Compound  Space group  Case  Theory  Remark  E_vac − E_VBM [eV]
monoclinic InRhF6  C2/m, No. 12  two-dimensional crystal, number of layers: 2  HSE06+D3  -  9.0
tetragonal AgBiF4  I41md, No. 109  (100) slab, 11.5 Å thick film  PBEsol  -  5.8
aluminum sulfide (Al2S3)  -  Zn_Al defect (6-fold site) in a sheet, substituted fraction x = 1/8  EV93  doubtful  6.2
CdMn2Br6  -  sheet  GAM  -  6.5
ZrTeS4  -  sheet  TM  -  6.1
orthorhombic Cs2PdS2  Immm, No. 71  (010) slab, 18.4 Å thick film  r²SCAN  -  3.8
rhombohedral LiSnBr3  R3c, No. 161  (11-20) slab, 14.4 Å thick film  r²SCAN  -  6.5
monoclinic Ga2V2O7  C2/m, No. 12  (010) slab, 12.8 Å thick film  r²SCAN+rVV10  -  5.1
Ag2SiSeTe2  Cmc21  (010) surface, 7.4 Å film  HSE06  -  5.7
trigonal UBi2O6  P-3m1, No. 164  (11-20) slab, 5.8 Å thick film  PBEsol  -  5.9
orthorhombic Ga3PAs2  Cmc21, No. 36  (010) slab, 10.2 Å thick film  BEEF-vdW  -  5.1
Cd2ZnSe3  P3m1  (11-20) surface, 8.4 Å film  r²SCAN  -  6.0
monoclinic manganese gallate (MnGa2O4)  C2/m, No. 12  (110) slab, 14.3 Å thick film  r²SCAN+rVV10  not the ground state  4.6
orthorhombic thallium(III) fluoride (TlF3)  Pnma, No. 62  (100) slab, 8.8 Å thick film  PBEsol  -  8.3
rhombohedral BeHgZn2S4  R3m, No. 160  (11-20) slab, 9.4 Å thick film  vdW-DF2  -  6.1
monoclinic Rb2AuCuTe2  C2/m, No. 12  (010) slab, 8.1 Å thick film  MGGAC  -  3.3
monoclinic VSn2S4Se2  C2/m, No. 12  two-dimensional crystal, number of layers: 2  r²SCAN+D3(BJ)  -  6.2
SrSn2Te3  C2/m  (010) surface, 13.7 Å film  N12  -  4.6
ordered In0.5Ga0.5Te  -  two-dimensional crystal  PBEsol  doubtful  5.4
lanthanum oxybromide (LaOBr)  -  slab model of the (101) surface, thickness ~14 Å, Y replacing the outermost La atoms  PBEsol  -  4.9
monoclinic AuNbS3  P21/m, No. 11  two-dimensional crystal, number of layers: 2  TASK  -  5.8
PtS2  P63mc  sheet, 2 layers  sX-LDA  doubtful  6.5
Ba3In2Bi4  -  (010) film, about 7 Å thick (on the ordered crystal's own axes)  HSE12s  doubtful: this k-mesh is coarse for a metal  3.5
monoclinic HfPtSe3Te  Cm, No. 8  two-dimensional crystal, number of layers: 2  r²SCAN+D3(BJ)  doubtful  4.7